Calculated properties

HfN [P63/mmc] was studied in r2SCAN+D3(BJ) (remark: doubtful: it includes the strain energy of another functional's geometry), where its formation energy from the elements equals -1.94 eV/atom. Experiment gives HfN (Fm-3m) a formation enthalpy of -369.2 kJ/mol (298.15 K). Pd3B2 [R-3c] was studied in GGA-PBEsol, where its formation energy from the elements equals -0.19 eV/atom. A (10-10) slab of AlPd6La2 [P-3m1] (5.0 Å film) was studied in r²SCAN, where its density of states within about 0.2 eV of the Fermi energy equals 0.446 states/eV per atom. Within HSE03, a neutral Ta vacancy (next to 4 Mo, 4 Ta and 6 W) in Ta2W3Mo3 [Pmm2] (32-atom cell) is found to have a density of states within about 0.4 eV of the Fermi energy of 0.483 states/eV per atom. Zn2AuMn [I-4m2] was studied in vdW-DF2, where its total magnetic moment per atom equals 0.91 Bohr magnetons per atom. Within SevenNet-l3i5+D3(BJ) (machine-learned potential), a sheet of PtSnO4 [C2/m] (1 layer) is found to have a formation energy from the elements of -0.91 eV/atom. Within GGA-PBEsol, the (110) surface of CuMoO4 [Cmcm] (4.8 Å film) is found to have a maximum local spin moment of 0.597 Bohr magnetons. Within PET-OMat-S (machine-learned potential), a neutral vacant rhodium site in AuRhHf4 [P4/mmm] (24-atom cell, from the pure elements) is found to have an E_f of 2.51 eV. Au substituting for Cu in CaCu2O3 [Pmmn] (1 in 16) was studied in GGA-PBEsol, where its substitution energy E_sub equals 1.31 eV. Within GGA-PBEsol, NbHf2Ge [P4/mmm] is found to have a density of states within about 0.4 eV of the Fermi energy of 0.744 states/eV per atom. The (100) surface of Zr2Ge [I4/mmm] (3.9 Å film) was studied in GGA-PBEsol, where its computed E_gap equals 0.00 eV. Au2RhSc [P4/mmm] was studied in r²SCAN, where its length of lattice vector a equals 3.956 Å and its cell length c equals 4.227 Å.